Within HSE06, a near-interface C dangling bond (3 × Si back bonds) with NH$_{2}$ added, SiO$_{2}$ on polar 4H-SiC faces (1.0 Å into the 4H-SiC from interface 2, the C face, (000-1), of 4H-SiC against SiO2) (remark: one site in one model; shallow levels aren't counted; a lower structure may be missing; its depth differs with its charge) is found to have a trap charge state in equilibrium with E$_{F}$ at E$_{v}$ of 4H-SiC of 1 e and a stable charge state for E$_{F}$ at the 4H-SiC conduction band minimum of 0.00 e.

Within TASK, C on Si's site near the interface of Al2O3 on 4H-SiC(0001) (0.6 Å into the 4H-SiC from interface 2, the C face, (000-1), of 4H-SiC against Al2O3, at a site bonded to 4 C) (remark: one site in one model; shallow levels aren't counted; includes a wider rearrangement of the stack) is found to have a trap charge state in equilibrium with E$_{F}$ at E$_{v}$ of 4H-SiC of 2 e and a stable charge state for E$_{F}$ at the 4H-SiC conduction band minimum of -2 e.